Computed values

HSE gives the (2-1-14) face of MgInAlF6 [P312] (outermost layer MgInAlF6, subsurface MgInAlF6, from the bulk band edges) an IP of 7.14 eV. r²SCAN+rVV10 gives the (010) face of C20H31N8O11V3Zn2 [P1] (outermost layer a half-occupied layer of H, subsurface N, from the bulk band edges) an IP of 6.23 eV. r²SCAN predicts that the (010) face of Cs2KRh(CN)6 [P21/c] (outermost layer N, subsurface CN and C, from the bulk band edges) has an IP of 7.97 eV. r²SCAN gives the (101) face of Ba2Sn [Pnma] (outermost layer BaSn, subsurface Ba, from the bulk band edges) an IP of 2.56 eV.